compound; space group; system; theory; remark; result
OH-terminated m-HfO₂(-111) (terminal OH: 2.3 nm⁻², bridging OH: 2.3 nm⁻²); -; "C atom (bonded to H and 2 N; C-N 1.33 Å) of intact adsorbed 1,2,4-triazole, coverage 0.76 × 10¹⁴ cm⁻²"; r²SCAN on r²SCAN+rVV10 geometries; -; "Bader charge of C (ground state) 1.12 e; Bader charge of C (with the core hole, counting its charge) -0.18 e; adsorbate's gain of Bader electrons with the core hole (which overstates the charge transfer) 0.13"
adsorbate-free CoSi₂(111) cut to expose an intact Si-Co-Si sandwich layer; -; "C atom (bonded to 3 H and N; one of 6 alike) of intact adsorbed ZrCp(NMe2)3, coverage 0.91 × 10¹⁴ cm⁻²"; r²SCAN on r²SCAN+rVV10 geometries; -; "Bader charge of C (ground state) 0.31 e; Bader charge of C (with the core hole, counting its charge) -0.82 e; adsorbate's gain of Bader electrons with the core hole (which overstates the charge transfer) 0.54; range of the initial-state C 1s shifts over the like atoms (highest less lowest) 0.18 eV"
non-crystalline SiO₂ carrying 4.1 OH per nm² of surface; -; "C atom (in a molecule with no bond to the surface; bonded to 3 H and O) of intact adsorbed Hf(MeCp)2Me(OMe), coverage 0.69 × 10¹⁴ cm⁻²"; r²SCAN on r²SCAN+rVV10 geometries; "one small patch, and a learned potential made the glass; the surface is metastable, as it has a lower form"; "Bader charge of C (ground state) 0.49 e; Bader charge of C (with the core hole, counting its charge) -0.57 e; adsorbate's gain of Bader electrons with the core hole (which overstates the charge transfer) 0.06"
bare Cu(111); -; "C atom (bonded to 3 H and C; one of 2 alike) of intact adsorbed acetylacetone (enol), coverage 1.14 per nm²"; r²SCAN on r²SCAN+rVV10 geometries; -; "Bader charge of C (ground state) -0.05 e; Bader charge of C (with the core hole, counting its charge) -1.14 e; adsorbate's gain of Bader electrons with the core hole (which overstates the charge transfer) 0.55; range of the initial-state C 1s shifts over the like atoms (highest less lowest) 0.17 eV"
Mo(110), with half a layer of O in threefold hollows (2×1); -; "C atom (in CO; bonded to O, and to 2 Mo of the surface) of reacted Mo(CO)6 (split into C5MoO5 (on Mo and O) and CO (on Mo)), coverage 0.89 per nm²"; r²SCAN on r²SCAN+rVV10 geometries; other products may be lower; "Bader charge of C (ground state) 0.67 e; Bader charge of C (with the core hole, counting its charge) -0.01 e; adsorbate's gain of Bader electrons with the core hole (which overstates the charge transfer) 1.13"
clean (100) surface of TiN; -; "C atom (bonded to 3 H and N; one of 2 alike) of intact adsorbed SiMe3(NMe2), coverage 0.86 × 10¹⁴ cm⁻²"; r²SCAN on r²SCAN+rVV10 geometries; -; Bader charge of C (ground state) 0.28 e
adsorbate-free Co (0001) facet; -; "C atom (in CH3; bonded to 3 H, and to 3 Co of the surface; one of 2 alike) of reacted GaMe3 (split into CH3Ga (on Co) and 2 × CH3 (on Co)), coverage 1.19 × 10¹⁴ cm⁻²"; r²SCAN on r²SCAN+rVV10 geometries; other products may be lower; "Bader charge of C (ground state) -0.47 e; Bader charge of C (with the core hole, counting its charge) -1.24 e; adsorbate's gain of Bader electrons with the core hole (which overstates the charge transfer) 0.67"
gaseous pentaethoxoniobium (Nb(OEt)5); -; "C atom (bonded to 3 H and C; one of 5 alike), in the isolated-molecule limit"; r²SCAN on r²SCAN+rVV10 geometries; -; "Bader charge of C (ground state) 0.02 e; Bader charge of C (with the core hole, counting its charge) -1.10 e; range of the initial-state C 1s shifts over the like atoms (highest less lowest) 0.14 eV"
alpha-Al₂O₃; -; carbon-carbon pair (C_Al–C_O), charge +3, atom: C with 2 O at 1.48 to 1.51 Å, 1 C at 1.49 Å and 1 Al at 2.16 Å, part of the defect; r2SCAN; -; Bader charge of C (ground state) 0.40 e
4H-SiC; P63mc; C on Si's site next to O on C's site, 4H polytype, charge 0, on the Si site with 4 C at 1.88 to 1.89 Å and the C site with 4 Si at 1.88 to 1.90 Å, atom: C with 3 C at 1.60 to 1.61 Å, part of the defect; r2SCAN; -; Bader charge of C (ground state) -0.28 e
adsorbate-free Ru (0001) facet; -; C atom (bonded to F, and to 3 Ru of the surface) of intact adsorbed CF, coverage 0.99 × 10¹⁴ cm⁻²; r²SCAN on r²SCAN+rVV10 geometries; -; "Bader charge of C (ground state) 0.16 e; Bader charge of C (with the core hole, counting its charge) -0.33 e; adsorbate's gain of Bader electrons with the core hole (which overstates the charge transfer) 1.22"
tetragonal CuAl₂; I4/mcm; interstitial carbon atom, structure: θ phase, supercell size: 96 sites; r2SCAN; -; "Bader charge of C -2.62 e; shortest C-Al distance 1.96 Å; coordination number of C 4; relaxation volume 7.5 Å³; lowest principal value of the elastic dipole tensor 4.5 eV; middle principal value of the elastic dipole tensor 4.5 eV"
unpassivated silicon (100) in the p(2×2) tilted-dimer structure; -; C atom (bonded to 3 H and Al, and to Si of the surface) of intact adsorbed AlHMe2, coverage 0.85 × 10¹⁴ cm⁻²; r²SCAN on r²SCAN+rVV10 geometries; at best metastable, as a reacted form is lower; "Bader charge of C (ground state) -0.98 e; Bader charge of C (with the core hole, counting its charge) -1.51 e; adsorbate's gain of Bader electrons with the core hole (which overstates the charge transfer) 0.34"
a-Si₃N₄ with 4.3 NH₂ sites and 4.3 NH sites per nm² of surface; -; "C atom (bonded to 3 H and In; one of 3 alike) of intact adsorbed InMe3, coverage 0.86 × 10¹⁴ cm⁻²"; r²SCAN on r²SCAN+rVV10 geometries; "one small patch, and a learned potential made the glass; the surface is metastable, as it has a lower form; at best metastable, as a reacted form is lower"; "Bader charge of C (ground state) -0.36 e; Bader charge of C (with the core hole, counting its charge) -1.21 e; adsorbate's gain of Bader electrons with the core hole (which overstates the charge transfer) 0.10; range of the initial-state C 1s shifts over the like atoms (highest less lowest) 0.22 eV"
clean (110) surface of NiAl; -; "C atom (bonded to O and Mo; one of 4 alike) of intact adsorbed Mo(CO)6, coverage 1.08 × 10¹⁴ cm⁻²"; r²SCAN on r²SCAN+rVV10 geometries; at best metastable, as a reacted form is lower; "Bader charge of C (ground state) 0.84 e; Bader charge of C (with the core hole, counting its charge) 0.20 e; adsorbate's gain of Bader electrons with the core hole (which overstates the charge transfer) 0.99; range of the initial-state C 1s shifts over the like atoms (highest less lowest) 0.13 eV"
(NH₂ + H)/GaN(10-10) (one Ga-NH₂ bond per top Ga, one N-H bond per top N); -; "C atom (in C6H6N; bonded to H and 2 C; one of 5 alike) of the adsorbed product of the step NH2* + aniline → NHPh* + NH3, coverage 1.01 × 10¹⁴ cm⁻²"; r²SCAN on r²SCAN+rVV10 geometries; the product may have lower forms; "Bader charge of C (ground state) 0.01 e; Bader charge of C (with the core hole, counting its charge) -1.27 e; adsorbate's gain of Bader electrons with the core hole (which overstates the charge transfer) 0.15; range of the initial-state C 1s shifts over the like atoms (highest less lowest) 0.28 eV"
Ge; -; carbon-nitrogen pair (C_Ge–N_Ge), at the measured lattice, charge -3, atom: C with 1 N at 1.24 Å and 2 Ge at 2.05 to 2.10 Å, part of the defect; r2SCAN; -; Bader charge of C (ground state) 0.34 e
0.25 ML O(fcc)/Ir(111)-(2×2); -; "C atom (bonded to 3 H and N; one of 3 alike) of intact adsorbed NMe3, coverage 0.98 × 10¹⁴ cm⁻²"; r²SCAN on r²SCAN+rVV10 geometries; -; "Bader charge of C (ground state) 0.27 e; Bader charge of C (with the core hole, counting its charge) -0.82 e; adsorbate's gain of Bader electrons with the core hole (which overstates the charge transfer) 0.33"
clean (100) surface of MgO; -; C atom (bonded to 2 O, and to O of the surface) of intact adsorbed CO2, coverage 0.71 × 10¹⁴ cm⁻²; r²SCAN on r²SCAN+rVV10 geometries; less sure, as electrons probably drifted into a level that the hole pulls down; "Bader charge of C (with the core hole, counting its charge) 0.86 e; adsorbate's gain of Bader electrons with the core hole (which overstates the charge transfer) 0.70"
clean (110) surface of InP; -; C atom (bonded to H and 2 C) of intact adsorbed acetylacetone (enol), coverage 0.68 × 10¹⁴ cm⁻²; r²SCAN on r²SCAN+rVV10 geometries; less sure, as electrons probably drifted into a level that the hole pulls down; "Bader charge of C (with the core hole, counting its charge) -1.27 e; adsorbate's gain of Bader electrons with the core hole (which overstates the charge transfer) 0.26"
IrSi; Pnma; C trapped at a vacancy of Si, C next to 4 Ir; r2SCAN; -; "Bader charge of C -0.46 e; Bader volume of C 8.8 Å³"
clean (10-10) surface of AlN; -; "C atom (in CH3In; bonded to 3 H and In) of reacted InMe3 (split into CH3In (on N) and 2 × CH3 (on Al)), coverage 1.08 × 10¹⁴ cm⁻²"; r²SCAN on r²SCAN+rVV10 geometries; other products may be lower; "Bader charge of C (ground state) -0.38 e; Bader charge of C (with the core hole, counting its charge) -1.21 e; adsorbate's gain of Bader electrons with the core hole (which overstates the charge transfer) 0.32"
TaN; P-6m2; interstitial C, most stable site, C takes a site of N and pushes that atom out, C next to 1 N, host N displaced off the lattice sites; r2SCAN; -; "Bader charge of C -0.37 e; Bader volume of C 7.1 Å³"
clean (110) surface of RuAl; -; "C atom (in C4H9S; bonded to 2 H, C and S) of reacted BuSH (split into C4H9S (on Ru) and H (on Ru)), coverage 1.00 × 10¹⁴ cm⁻²"; r²SCAN on r²SCAN+rVV10 geometries; other products may be lower; "Bader charge of C (ground state) -0.09 e; Bader charge of C (with the core hole, counting its charge) -1.07 e; adsorbate's gain of Bader electrons with the core hole (which overstates the charge transfer) 0.65"